Calculated properties

- aqueous conversion of [TeO2(H3SiO4)(OH)3]²⁻ (octahedral, singlet, ligand bound by 1 O, protonated at O ×3) to [TeO3(H3SiO4)(OH)]²⁻ (trigonal bipyramidal, singlet, ligand bound by 1 O, protonated at O ×3), balanced by liquid water; ligand, in any protonation state: silicate: PBE0-D3(BJ)/SMD//B3LYP-D4 with no outer waters (remark: not checked against measurements) standard Gibbs energy change at 25 °C 5.9 kJ/mol
- aqueous conversion of [B(C6H5O7)(OH)]⁻ (tetrahedral, singlet, ligand bound by 1 alcohol O and 2 carboxyl O, protonated at carboxyl O) to [B(C6H6O7)(OH)2]⁻ (tetrahedral, singlet, ligand bound by 1 alcohol O and 1 carboxyl O, protonated at carboxyl O ×2), balanced by liquid water; ligand, in any protonation state: citrate: r2SCAN-D4/SMD//B3LYP-D4 with no outer waters (remark: not checked against measurements) standard Gibbs energy change at 25 °C 23.1 kJ/mol
- the aqueous conversion of [Co(SO4)(OH)(H2O)4] (octahedral, singlet, ligand bound by 1 sulfuryl O) to [Co(SO4)(OH)(H2O)3] (octahedral, quintet, ligand bound by 2 sulfuryl O), balanced by liquid water; ligand, in any protonation state: sulfate: LC-ωPBE-D3(BJ)/SMD//B3LYP-D4 with no outer waters (remark: not checked against measurements) standard Gibbs energy change at 25 °C 8.3 kJ/mol
- the aqueous conversion of [Ni(NH3)2(H2O)4]³⁺ (octahedral, doublet) to [Ni(NH3)2(H2O)4]³⁺ (octahedral, quartet): LC-ωPBE-D3(BJ)/SMD//B3LYP-D4 with no outer waters (remark: not checked against measurements) standard Gibbs energy change at 25 °C 94.3 kJ/mol
- aqueous conversion of [Hf(HPO4)2(OH)(H2O)2]⁻ (pentagonal bipyramidal, singlet, ligand bound by 4 phosphoryl O, protonated at phosphoryl O ×2) to [Hf(HPO4)(H2PO4)(OH)2(H2O)2]⁻ (pentagonal bipyramidal, singlet, ligand bound by 3 phosphoryl O, protonated at phosphoryl O ×3), balanced by liquid water; ligand, in any protonation state: phosphate: LC-ωPBE-D3(BJ)/SMD//B3LYP-D4 with no outer waters (remark: not checked against measurements) standard Gibbs energy change at 25 °C 13.7 kJ/mol
- the aqueous conversion of [Fe(C2H3O2)3(H2O)3] (octahedral, sextet, ligand bound by 3 carboxyl O) to [Fe(C2H3O2)3(H2O)] (octahedral, sextet, ligand bound by 5 carboxyl O), balanced by liquid water; ligand, in any protonation state: acetate: r2SCAN-D4/SMD//B3LYP-D4 with no outer waters (remark: not checked against measurements) standard Gibbs energy change at 25 °C 1.6 kJ/mol
- aqueous conversion of [MoO2(C7H4O3)(OH)(H2O)]⁻ (distorted octahedral, singlet, ligand bound by 1 carboxyl O and 1 phenolic O) to [MoO2(C7H4O3)(OH)]⁻ (trigonal bipyramidal, singlet, ligand bound by 1 carboxyl O and 1 phenolic O), balanced by liquid water; ligand, in any protonation state: salicylate: r2SCAN-D4/SMD//B3LYP-D4 with no outer waters (remark: not checked against measurements) standard Gibbs energy change at 25 °C -0.9 kJ/mol
- aqueous conversion of [Te(C2H3O2)(OH)3(H2O)] (distorted square pyramidal, singlet, ligand bound by 1 carboxyl O) to [TeO(C2H4O2)(OH)2] (seesaw, singlet, ligand bound by 1 carboxyl O, protonated at carboxyl O), balanced by liquid water; ligand, in any protonation state: acetate: PBE0-D3(BJ)/SMD//B3LYP-D4 with no outer waters (remark: not checked against measurements) standard Gibbs energy change at 25 °C -3.1 kJ/mol
- aqueous conversion of [Ti(C2O4)2(H2O)3] (pentagonal bipyramidal, singlet, ligand bound by 4 carboxyl O) to [TiO(C2HO4)2(H2O)2] (pentagonal bipyramidal, singlet, ligand bound by 4 carboxyl O, protonated at carboxyl O ×2), balanced by liquid water; ligand, in any protonation state: oxalate: PBE0-D3(BJ)/SMD//B3LYP-D4 with no outer waters (remark: not checked against measurements) standard Gibbs energy change at 25 °C 15.0 kJ/mol
- the aqueous conversion of [Ce(C2HO4)(H2O)8]³⁺ (capped square antiprismatic, singlet, ligand bound by 1 carboxyl O, protonated at carboxyl O) to [Ce(C2HO4)(H2O)6]³⁺ (square antiprismatic, singlet, ligand bound by 2 carboxyl O, protonated at carboxyl O), balanced by liquid water; ligand, in any protonation state: oxalate: r2SCAN-D4/SMD//B3LYP-D4 with no outer waters (remark: not checked against measurements) standard Gibbs energy change at 25 °C -10.6 kJ/mol
- aqueous conversion of [Mo(C2O4)(OH)2(H2O)2] (distorted octahedral, triplet, ligand bound by 2 carboxyl O) to [MoO(C2O4)(H2O)2] (square pyramidal, singlet, ligand bound by 2 carboxyl O), balanced by liquid water; ligand, in any protonation state: oxalate: r2SCAN-D4/SMD//B3LYP-D4 with no outer waters (remark: not checked against measurements) standard Gibbs energy change at 25 °C 38.1 kJ/mol
- the aqueous conversion of [Zr(C2H4NO2)(OH)2(H2O)3]⁺ (pentagonal bipyramidal, singlet, ligand bound by 1 amine N and 1 carboxyl O) to [Zr(C2H5NO2)(OH)3(H2O)]⁺ (octahedral, singlet, ligand bound by 2 carboxyl O, protonated at amine N), balanced by liquid water; ligand, in any protonation state: glycinate: LC-ωPBE-D3(BJ)/SMD//B3LYP-D4 with no outer waters (remark: not checked against measurements) standard Gibbs energy change at 25 °C 2.7 kJ/mol
- aqueous conversion of [Hf(C2O4)2(OH)(H2O)2]⁻ (pentagonal bipyramidal, singlet, ligand bound by 4 carboxyl O) to [Hf(C2O4)2(OH)(H2O)]⁻ (octahedral, singlet, ligand bound by 4 carboxyl O), balanced by liquid water; ligand, in any protonation state: oxalate: PBE0-D3(BJ)/SMD//B3LYP-D4 with no outer waters (remark: not checked against measurements) standard Gibbs energy change at 25 °C 14.3 kJ/mol
- the aqueous conversion of [TaO(C2H4NO2)2(OH)2]⁻ (pentagonal bipyramidal, singlet, ligand bound by 2 amine N and 2 carboxyl O) to [TaO(C2H4NO2)(C2H5NO2)(OH)3]⁻ (octahedral, singlet, ligand bound by 1 amine N and 1 carboxyl O, protonated at amine N), balanced by liquid water; ligand, in any protonation state: glycinate: r2SCAN-D4/SMD//B3LYP-D4 with no outer waters (remark: not checked against measurements) standard Gibbs energy change at 25 °C 11.4 kJ/mol
- aqueous conversion of [Hf(C6H4NO2)(OH)5]²⁻ (pentagonal bipyramidal, singlet, ligand bound by 1 carboxyl O and 1 ring N) to [Hf(C6H4NO2)(OH)5]²⁻ (octahedral, singlet, ligand bound by 1 carboxyl O), ligand, in any protonation state: picolinate: PBE0-D3(BJ)/SMD//B3LYP-D4 with no outer waters (remark: not checked against measurements) standard Gibbs energy change at 25 °C -7.4 kJ/mol
- the aqueous conversion of [Sc(SO4)(OH)(H2O)5] (pentagonal bipyramidal, singlet, ligand bound by 1 sulfuryl O) to [Sc(SO4)(OH)(H2O)3] (octahedral, singlet, ligand bound by 2 sulfuryl O), balanced by liquid water; ligand, in any protonation state: sulfate: ωB97M-V/SMD//B3LYP-D4 with no outer waters (remark: not checked against measurements) standard Gibbs energy change at 25 °C -10.4 kJ/mol
- the aqueous conversion of [TiF2(OH)(H2O)3] (octahedral, doublet) to [TiF2(OH)(H2O)2] (trigonal bipyramidal, doublet), balanced by liquid water: PBE0-D3(BJ)/SMD//B3LYP-D4 with no outer waters (remark: not checked against measurements) standard Gibbs energy change at 25 °C 4.0 kJ/mol
- the aqueous conversion of [Cu(C6H15NO3)(H2O)]²⁺ (trigonal bipyramidal, doublet, ligand bound by 3 alcohol OH and 1 amine N, protonated at coordinated alcohol O ×3) to [Cu(C6H15NO3)(H2O)2]²⁺ (octahedral, doublet, ligand bound by 3 alcohol OH and 1 amine N, protonated at coordinated alcohol O ×3), balanced by liquid water; ligand, in any protonation state: triethanolamine: r2SCAN-D4/SMD//B3LYP-D4 with no outer waters (remark: not checked against measurements; a structure keeps a stray imaginary mode) standard Gibbs energy change at 25 °C 2.0 kJ/mol
- the aqueous conversion of [Ni(CH2N5)2(OH)(H2O)3]⁻ (octahedral, triplet, ligand bound by 2 ring N) to [Ni(CH2N5)2(OH)(H2O)]⁻ (square planar, singlet, ligand bound by 2 ring N), balanced by liquid water; ligand, in any protonation state: 5-aminotetrazolate: LC-ωPBE-D3(BJ)/SMD//B3LYP-D4 with no outer waters (remark: not checked against measurements; a species may have a lower form) standard Gibbs energy change at 25 °C 3.5 kJ/mol
- the aqueous conversion of [Pb(C3H4N2)2(H2O)2]²⁺ (distorted seesaw, singlet, ligand bound by 2 ring N, protonated at ring N ×2) to [Pb(C3H4N2)2(H2O)]²⁺ (trigonal pyramidal, singlet, ligand bound by 2 ring N, protonated at ring N ×2), balanced by liquid water; ligand, in any protonation state: imidazole: PBE0-D3(BJ)/SMD//B3LYP-D4 with no outer waters (remark: not checked against measurements) standard Gibbs energy change at 25 °C -3.0 kJ/mol
- aqueous conversion of [GaF3(OH)(H2O)]⁻ (trigonal bipyramidal, singlet) to [GaF3(OH)]⁻ (tetrahedral, singlet), balanced by liquid water: r2SCAN-D4/SMD//B3LYP-D4 with no outer waters (remark: not checked against measurements) standard Gibbs energy change at 25 °C -9.6 kJ/mol
- the aqueous conversion of [TaO(C2H4NO2)(OH)4]²⁻ (distorted octahedral, singlet, ligand bound by 1 amine N) to [TaO(C2H4NO2)(OH)4]²⁻ (octahedral, singlet, ligand bound by 1 carboxyl O), ligand, in any protonation state: glycinate: ωB97M-V/SMD//B3LYP-D4 with no outer waters (remark: not checked against measurements) standard Gibbs energy change at 25 °C -5.5 kJ/mol
- aqueous conversion of [WOCl(OH)3(H2O)]⁻ (octahedral, doublet) to [WOCl(OH)3]⁻ (trigonal bipyramidal, doublet), balanced by liquid water: ωB97M-V/SMD//B3LYP-D4 with 12 explicit outer waters and a learned potential's vibrations (remark: not checked against measurements; unsure by about 10 kJ/mol) standard Gibbs energy change at 25 °C 2.0 kJ/mol
- aqueous conversion of [Ga(CH2N5)(CH3N5)(OH)2(H2O)] (trigonal bipyramidal, singlet, ligand bound by 2 ring N, protonated at ring N) to [Ga(CH2N5)(CH3N5)(OH)2] (tetrahedral, singlet, ligand bound by 2 ring N, protonated at ring N), balanced by liquid water; ligand, in any protonation state: 5-aminotetrazolate: ωB97M-V/SMD//B3LYP-D4 with 12 explicit outer waters and a learned potential's vibrations (remark: not checked against measurements; unsure by about 10 kJ/mol) standard Gibbs energy change at 25 °C 23.0 kJ/mol